Simulation summary

| formula | space group | functional | theoretical energy gap [eV] | expt. |
|---|---|---|---|---|
| YMnGaO5 | Pbam | HSE06 | 3.4 | - |
| β-berlinite (AlPO₄) | - | GW (G0W0@r2SCAN) | 9.5 | AlPO4 (phase not stated): optical gap 8.1 eV |
| RuVAs | Pnma, #62 | HSE06 | 0.0 | - |
| VZrAgO₅ | C2/c, #15 | HSE06 | 3.5 | - |